Q: What does r²SCAN give for the 2p core orbital of copper in 3R-LaCuO2 (reference: copper, in space group 225)?
A: The binding energy from the valence band top is 932.13 eV, the binding energy shift is -0.57 eV, the initial state part of the shift is -1.83 eV and the screening part of the shift is 1.26 eV.

Task: estimate the r²SCAN result for La2O2(O2) in Amm2 (remark: signs depend on the cell's orientation).
Answer: electrons' part of the Pockels coefficient (r13) 0.56 pm/V, electrons' part of the Pockels coefficient (r42) -0.70 pm/V, electrons' part of the Pockels coefficient (r33) -0.27 pm/V, electrons' part of the Pockels coefficient (r51) 0.63 pm/V and electrons' part of the Pockels coefficient (r23) -0.64 pm/V

Task: estimate the r²SCAN result for SrTaAsO6 in P312.
Answer: highest polar longitudinal frequency 721 cm-1

Task: estimate the r2SCAN + SOC result for hole carriers in alpha-Li3BN2.
Answer: Seebeck coefficient at 600 K (doping 1e+18 per cm³) 748 μV/K, Seebeck coefficient at 600 K (doping 1e+19 per cm³) 550 μV/K, Seebeck coefficient at 600 K (doping 1e+20 per cm³) 351 μV/K and Seebeck coefficient at 600 K (doping 1e+21 per cm³) 155 μV/K

Q: What does HSE06 + SOC give for electron carriers in Sr3Ca3SnS8 in R-3m?
A: The Seebeck coefficient at 300 K (doping 1e+18 per cm³) is -368 μV/K, the Seebeck coefficient at 300 K (doping 1e+19 per cm³) is -182 μV/K and the Seebeck coefficient at 300 K (doping 1e+20 per cm³) is -54 μV/K.

Q: What does r2SCAN+U give for Li2CrVO4 in C2/m?
A: The rms displacement at 298 K (V, a) is 0.065 Å, the rms displacement at 298 K (V, b) is 0.055 Å, the rms displacement at 298 K (V, c) is 0.056 Å, the rms displacement at 298 K (O, a) is 0.070 Å, the rms displacement at 298 K (O, b) is 0.067 Å and the rms displacement at 298 K (O, c) is 0.070 Å.

Q: What does r²SCAN give for CaLaAl3O7 in P21?
A: The elastic constant (C11) is 198 GPa, the elastic constant (C12) is 70.5 GPa, the elastic constant (C13) is 70.9 GPa, the elastic constant (C22) is 209 GPa, the elastic constant (C23) is 90.8 GPa and the elastic constant (C33) is 205 GPa.

Q: What does r²SCAN give for Ba2HfTiN4 in P4mm (evaluated at temperature T = 600 K)?
A: The lattice thermal conductivity is 3.4 W/(m K), the isotopically pure lattice thermal conductivity is 3.4 W/(m K), the lattice thermal conductivity in 100 nm grains is 2.8 W/(m K), the lattice thermal diffusivity is 1.5 mm²/s, the isochoric heat capacity is 2.30 MJ/(m³ K) and the heat capacity weighted anharmonic linewidth percent of frequency is 3.7.